r²SCAN gives the (100) surface of MgGa2GeN4 [I-42m] (6.9 Å film) an E_surf of 3.33 J m⁻².
MACE-MPA-0 (machine-learned potential) predicts that the (100) surface of Ga3PAs2 [#5] (slab thickness = 17.8 Å) has an E_surf of 0.65 J m⁻².
MACE-MPA-0 (machine-learned potential) predicts that the (001) surface of Si3C [#63] (slab thickness = 5.0 Å) has an E_surf of 1.28 J m⁻².
HSE06 predicts that the (110) surface of Pd2AuCu3 [#123] (slab thickness = 4.3 Å) (remark: doubtful: it includes the strain energy of another functional's geometry) has an E_surf of 1.28 J m⁻².
PBEsol predicts that the (110) surface of RhPdZnGa [P4mm] (12.9 Å film) has an E_surf of 1.44 J m⁻².
HSE06 predicts that the (010) surface of Ti6RuCu5 [#35] (slab thickness = 19.6 Å) (remark: doubtful: it includes the strain energy of another functional's geometry) has an E_surf of 1.80 J m⁻².
HSE06 gives the (11-20) surface of CsAgTeCl6 [P312] (3.5 Å film) (remark: doubtful: it includes the strain energy of another functional's geometry) an E_surf of 0.23 J m⁻².
MACE-MPA-0 (machine-learned potential) predicts that the (110) surface of La2Ni2O5 [#84] (slab thickness = 9.3 Å) has an E_surf of 1.00 J m⁻².